formula & symmetry & system & theory & remark & formation enthalpy [eV/atom] \\
\hline
NbGeTe$_{4}$ & Cmc2$_{1}$ & - & r²SCAN & doubtful: it includes the strain energy of another functional's geometry & -0.27 \\
Fe$_{3}$Pt$_{2}$Pd & P4/mmm & - & GGA-PBEsol & - & -0.15 \\
Ba3In2Sn3 & Cmcm & - & GGA-PBEsol & - & -0.63 \\
ZrSnS$_{4}$ & Pmc2$_{1}$ & two-dimensional structure, 1-layer & r²SCAN+D3(BJ) & - & -1.10 \\
α-CaAlF$_{5}$ & C2/c & - & GGA-PBEsol & - & -3.74 \\
CsRb3Pd2H4 & Amm2 & - & GGA-PBEsol & - & -0.22 \\
AgAuSn & F$\bar{4}$3m & - & SevenNet-l3i5 (machine-learned potential) & - & -0.09 \\
Ra2YMoO6 & Fm-3m & - & r²SCAN+rVV10 & doubtful: it includes the strain energy of another functional's geometry & -3.09 \\
RuPt5Pd4 & P4/mmm & - & N12 & doubtful: it includes the strain energy of another functional's geometry & -0.03 \\
ScU$_{3}$Re$_{8}$ & P3m1 & - & LDA & doubtful: it includes the strain energy of another functional's geometry & 0.06 \\
PtPdNi2Ge4 & Pm & - & GGA-PBEsol & - & -0.44 \\
Sc5RhAg4 & P4/mmm & - & optB88-vdW & doubtful: it includes the strain energy of another functional's geometry & -0.45 \\
CaNi$_{3}$ & R$\bar{3}$m & - & r²SCAN & - & -0.12 \\
GeBiTe$_{3}$ & P$\bar{3}$1m & two-dimensional structure, 1-layer & HSE06+D3(BJ) & doubtful: it includes the strain energy of another functional's geometry & -0.01 \\
MnSnSe$_{4}$ & C2/m & - & HSE & doubtful: it includes the strain energy of another functional's geometry & -0.41 \\
TiCr2MnO8 & Cm & - & GGA-PBEsol & - & -2.13 \\